Simulation summary

Y₆Ni₂Pt (Immm); DFT-r2SCAN; interband contribution to ε2 at 0.5 eV: 73; interband contribution to ε2 at 0.75 eV: 43; interband contribution to ε2 at 1 eV: 29; interband contribution to ε2 at 1.25 eV: 26; interband contribution to ε2 at 1.5 eV: 27; interband contribution to ε2 at 2 eV: 21